Simulation summary

PtZn3 (space group I4/mmm, No. 139) / r2SCAN+SOC / density of states within about 0.2 eV of the Fermi level: 0.215 states/eV per atom / mean Fermi velocity: 9.820 10⁵ m/s
NbS3TeW (space group Pm, No. 6), neutral niobium antisite on the tungsten site, 36-atom cell, from the pure elements / PET-OMAD-S (machine-learned potential) (remark: doubtful: it includes the strain energy of another functional's geometry) / formation energy: -0.77 eV
Ag2SiSnTe4 (space group Fmm2, No. 42), neutral tin self-interstitial, 32-atom cell, from the pure elements / HSE (remark: doubtful: it includes the strain energy of another functional's geometry) / formation energy: 1.27 eV
Nb2PdSi2 (space group P4/mbm, No. 127) / r²SCAN / formation energy: -0.62 eV/atom